Computed values

r²SCAN predicts that Ti migration by the vacancy mechanism in NbB2 (P6/mmm) (on Nb's site, paired with a vacancy of Nb) (remark: not checked against measurements; the ideal crystal is unstable in this method; activation energies built on it missed their lab check) has an Em in the (001) plane of 6.07 eV, an upper bound on the migration barrier for three-dimensional diffusion of 8.45 eV and a highest transition-state energy among the impurity hops, referenced to the ground-state impurity–vacancy complex of 5.10 eV. HSE06 (relaxed in HSE06) + transition-state theory with r²SCAN prefactors predicts that an interstitial O2 molecule in amorphous In-Ga-Zn oxide (In:Ga:Zn = 3:2:1) (mean over sites beside voids) (remark: a learned potential made the glass; not checked against measurements; it may sooner change its charge at most sites; a lower hop is often missed; one hop doesn't show how mobile it is) has a log10 of the lowest-barrier hop rate per second for O2 migration, charge 0, at 100 °C of -13.8, a log10 of the lowest-barrier hop rate per second for O2 migration, charge 0, at 250 °C of -6.4 and a log10 of the lowest-barrier hop rate per second for O2 migration, charge 0, at 400 °C of -2.3. r²SCAN+rVV10 on r²SCAN geometries gives the recoil ejection of AlO from the surface of (111)-oriented aluminum with 1.2 × 10¹⁴ oxygen atoms/cm² added to its bare surface (kick along the outward normal to the group AlO as a whole with ligands that it shared with its neighbours, which has 9 Al-Al and 2 O-Al bonds to the surface and whose Al lies 0.76 Å below the highest atom, 0.83 nm² cell at 0 K) (remark: the same calculation in r2SCAN missed its lab check on differences between elements' cohesive energies) a rigid separation energy of neutral AlO from the surface (no atoms relaxed) of 6.90 eV. HSE06 gives Lu_Hf in ferroelectric orthorhombic hafnium oxide (charge +1, spin 1, about C1 symmetry, nucleus: O with 3 Hf at 2.07 to 2.17 Å, 2.73 Å from the atom with the most spin) (remark: a lower, rearranged state exists; the electron may be partly the host's own) a PAW-sphere p spin population of the atom of 0.041 electrons.